First-principles data

r2SCAN on HSE06 geometries run on 4H-SiC [P63mc], Sc on Si's site next to a vacancy of C, 4H polytype, charge -2, spin 1/2, on the hexagonal site of C and the quasi-cubic site of Si, about Cs symmetry, nucleus: C with 4 Si at 1.85 to 1.90 Å, 3.58 Å from the atom with the most spin, mean of 2 alike finished: net spin on the atom (in its Voronoi cell) = 0.016 electrons